First-principles data

Task: estimate the LAK on r²SCAN geometries result for an O atom (bonded to 1 In, 1 Ga and 1 Zn at 1.83 to 2.07 Å) in a-InGaZnO4 (low density, 5.53 g/cc) (melt-quench model no. 8, without defects) (remark: such values missed their lab check; a learned potential made the glass).
Answer: C_Q(¹⁷O) 4.77 MHz